Ba4 O12 Te1 Zr3 (Im-3m)
functional: DFT (r2SCAN)
volume: 15.2 Å3/atom

MgZnBe2Te4 (Pc)
functional: DFT (r2SCAN)
B_0: 50 GPa

perovskite CdHfO3, H(i) center
functional: the study of a defect (r2SCAN, against HSE06's band edges)
E_form (mid-gap Fermi level, growth conditions favoring the defect): -0.02 eV

I2 O1 Ta1 (C2/m)
functional: the study of doping limits (r2SCAN+rVV10, against HSE06's band edges)
E_CBM − E_pin for n-type doping: -0.89 eV

Ca1 Mn1 O3 (Pnma), (120)-oriented surface
functional: DFT (r2SCAN)
surface energy σ: 1.52 J m-2

InAl2Sb3 (Cc)
functional: r2SCAN+rVV10
density ρ: 4.80 g/cm³
E_hull (compound itself excluded from the hull): 1 meV atom⁻¹
atomization energy per atom: 3.31 eV atom⁻¹

Co17 Eu2 (R-3m)
functional: DFT (r2SCAN)
magnetic moment: 0.82 μB/atom

L21 Pd2MnIn, (211)-oriented surface
functional: DFT (r2SCAN)
surface energy σ: 1.37 J m-2

As2 Ba1 Mg1 Pb1 (R-3m)
functional: rev-vdW-DF2
E_form: -0.80 eV atom⁻¹

Ta2FeOsAl2 (P21/m), (120) surface
functional: DFT (r2SCAN)
surface energy σ: 2.72 J m-2

Ga14 N16 Ru1 Si1 (Cm)
functional: DFT (r2SCAN)
maximum on-site magnetic moment: 1.01 μB
net magnetization: 0.06 T
FM stabilisation energy against the most favourable competing order: 28 meV per magnetic atom

TaNb (Cmmm)
functional: DFT (r2SCAN)
magnetic moment: 0.00 μB/atom

Mg2Pt13Ag5 (C2/m)
functional: DFT (r2SCAN)
theoretical E_g: 0.00 eV

N10 Ti2 W7 (P4/mmm)
functional: DFT (r2SCAN)
theoretical E_g: 0.00 eV

Cs1 Ga1 Se2 (C2/c), (010)-oriented surface
functional: DFT (r2SCAN)
E_vac − E_VBM: 4.73 eV

Cd8 Pt3 (I4/mmm), no spin
functional: DFT (r2SCAN)
volume: 22.6 Å3/atom

N8 Sc5 Ti3 (R-3m)
functional: DFT (r2SCAN)
B_0: 243 GPa

As1 Cl1 Li6 O5 (F-43m), (110)-oriented surface
functional: DFT (r2SCAN)
surface energy σ: 0.63 J m-2

Mg2 Se8 Sn2 Ti1 (P2_12_12_1)
functional: DFT (r2SCAN)
theoretical E_g: 0.91 eV

thortveitite-type In2Ge2O7 (C2/m)
functional: G0W0 from r2SCAN
quasi-particle gap from single-shot GW: 4.61 eV
observed: band gap 4.43 eV

La1 O4 Ta1 (I4_1/a)
functional: GW (G0W0 from r2SCAN)
theoretical E_g: 7.32 eV

CdInGaGeN4 (I-4), neutral Ga vacancy
functional: DFT (r2SCAN)
remark: unsure
change in net spin moment caused by a single vacancy: 0.00 μB

C3 Ce1 Nb2 (P-3m1)
functional: DFT (r2SCAN)
volume: 12.8 Å3/atom

B16 N16 O6 Ti3 (P-3)
functional: hybrid DFT (HSE06)
theoretical minimum direct band gap: 2.14 eV